DFT results

When Hf$_{0.5}$Zr$_{0.5}$O$_{2}$ (Pbcn, SG 60) with scandium at 6.25% of cation sites, charge neutrality being kept by oxygen vacancies at 1.56% of oxygen sites (film constrained in plane to the (001) net of the polar phase, biaxially strained by -2%, own lowest-energy orientation, alloy modeled by one Hf$_{15}$Zr$_{15}$Sc$_{2}$O$_{63}$ SQS) is calculated with HSE06 on r²SCAN+rVV10 geometries (remark: not checked against measurements), the theoretical energy band gap (counting any defect levels) is 5.35 eV. We ran HSE06 on r²SCAN geometries on an O atom (bonded to 2 Ga and 2 Zn; to 1 Ga and 3 Zn without the defect; 3.64 Å from the defect) at interstitial H (charge -1; as a hydroxyl; nearest metals Zn at 2.4 Å, Ga at 2.5 Å, Ga at 2.5 Å, In at 2.7 Å and Zn at 3.2 Å) in amorphous form of InGaZnO$_{4}$ (remark: such values missed their lab check; a learned potential made the glass; metals trap two of the electrons, and in HSE06 such forms are almost never as stable as charge +1; includes a lasting rearrangement of the glass; the sign means little, as η is near 1) and found that its NQCC C_Q for ¹⁷O is 3.41 MHz.